DFT results

LiMnPtSn in F-43m by PBE => crystal density 9.70 g/cm^3, decomposition energy (negative if stable) 31 meV/atom, cohesive energy per atom 3.99 eV/atom, density of states at the Fermi energy 0.17 per eV per atom
LiTi in Pm-3m, non-spin-polarized by PBE => crystal density 2.85 g/cm^3, cohesive energy per atom 2.94 eV/atom, density of states at the Fermi energy 1.49 per eV per atom
NaCuF3 (sodium copper trifluoride) in Ibam by r²SCAN => crystal density 3.97 g/cm^3, decomposition energy (negative if stable) 28 meV/atom, cohesive energy per atom 3.81 eV/atom
BaPtHg in Pnma by r²SCAN => crystal density 11.03 g/cm^3, cohesive energy per atom 3.45 eV/atom, density of states at the Fermi energy 0.281 per eV per atom
Al2SbAsO6 in R3 by rev-vdW-DF2 => crystal density 4.28 g/cm^3, decomposition energy (negative if stable) 11 meV/atom
RhO(OH) (rhodium oxyhydroxide) in R3m, non-spin-polarized by r²SCAN => crystal density 6.08 g/cm^3, cohesive energy per atom 4.34 eV/atom
Ra3SiO5 in I4/mcm by r²SCAN => crystal density 8.01 g/cm^3, decomposition energy (negative if stable) -3 meV/atom, cohesive energy per atom 5.61 eV/atom
MgH5S3O11F3 in P1 by r2SCAN+rVV10 => crystal density 2.23 g/cm^3, decomposition energy (negative if stable) 24 meV/atom, cohesive energy per atom 4.08 eV/atom
LaIr2AlSi in P4/nmm by PBE => crystal density 10.47 g/cm^3, decomposition energy (negative if stable) -34 meV/atom, cohesive energy per atom 6.37 eV/atom, density of states at the Fermi energy 0.63 per eV per atom
Be2BrF3 in Ima2 by r²SCAN => crystal density 2.48 g/cm^3
CoPt3O6 in Cmmm by r²SCAN => crystal density 11.03 g/cm^3, decomposition energy (negative if stable) 43 meV/atom, cohesive energy per atom 4.64 eV/atom
Zr2BiSb3 in P2_1/m by r²SCAN => crystal density 8.42 g/cm^3, decomposition energy (negative if stable) 35 meV/atom, cohesive energy per atom 4.11 eV/atom, density of states at the Fermi energy 0.21 per eV per atom
GdNiSn in Pnma by PBE => crystal density 8.82 g/cm^3, decomposition energy (negative if stable) -77 meV/atom, cohesive energy per atom 4.53 eV/atom, density of states at the Fermi energy 0.69 per eV per atom
Li3As in P63/mmc by r²SCAN => crystal density 2.49 g/cm^3, decomposition energy (negative if stable) -115 meV/atom, cohesive energy per atom 2.72 eV/atom; vs observed: density 2.42 g/cm³ (hexagonal, calculated density)
Mn5Br8 in C2/m by r2SCAN+U => crystal density 4.04 g/cm^3, decomposition energy (negative if stable) 103 meV/atom
ScIrH in P4/mmm by r²SCAN => crystal density 11.02 g/cm^3, decomposition energy (negative if stable) 79 meV/atom, cohesive energy per atom 5.28 eV/atom, density of states at the Fermi energy 0.19 per eV per atom